Simulation summary

At the SCAN level, the yttrium tantalum niobium oxide Y6TaNbO14 (space group C2) (remark: doubtful: it includes the strain energy of another functional's geometry) shows a ΔH_mix relative to Y3TaO7 (C2221) and Y3NbO7 (C2221) of 0.066 meV atom⁻¹.